Task: estimate the r2SCAN0 result for AsBi2O8V (I-4).
Answer: theoretical bandgap 4.6 eV